[finite-field PBEsol] Ge(111):H with one H on every atop site, those unreacted Ge-H bonds that were held in place (4 per cell) around the step Ge-H* + SiMe3(NMe2) → Ge-SiMe3* + HNMe2, cell area 1.2 nm² (remark: not checked against measurements; each bond is taken as a local mode): summed infrared intensity of their stretches (before the step, field normal to the surface) = 95 km/mol
[finite-field PBEsol] amorphous SiO2 slab bearing 4.1 OH per square nanometer of surface, those unreacted O-H bonds that were held in place (4 per cell) around the step O-H* + SiH2I2 → O-SiH2I* + HI, cell area 1.5 nm² (remark: not checked against measurements; one small patch, and a learned potential made the glass; the product may have lower forms; each bond is taken as a local mode): summed infrared intensity of their stretches (after the step, field normal to the surface) = 27 km/mol
[finite-field PBEsol] Si(100)-(2×1), with one H on each dimer atom, those unreacted Si-H bonds that were held in place (5 per cell) around the step Si-H* + CoCp2 → Si-C5H5* + CoH(C5H5), 1.2 nm² cell (remark: not checked against measurements; the product may have lower forms; each bond is taken as a local mode): summed infrared intensity of their stretches (after the step, field normal to the surface) = 60 km/mol